MACE-MPA-0 (machine-learned potential) predicts that Hg4 S1 Te3 (space group C2/m) has a volume per atom of 27.9 A^3/atom.
PET-OMat-S (machine-learned potential) gives Ti1 Zr4 (space group R3̄m) a formation energy per atom of 0.12 eV atom⁻¹.
rev-vdW-DF2 predicts that Ba4 Cl4 I1 Sb1 (space group Cm) (+1.5% strain along [010], no Poisson relaxation) has a calculated direct gap Eg,dir of 1.650 eV.
DFT (PBEsol) gives Cs1 S1 Sc1 Se1 (space group R3m) a volume per atom of 26.6 A^3/atom.